Calculated properties

Crystal, Method, Hirshfeld charge of the rhodium atom in the product [e]
the gas-phase oxidative addition Rh(EtCp) + CH3OH → RhH(CH3O)(EtCp), ωB97X-D3(BJ), 0.34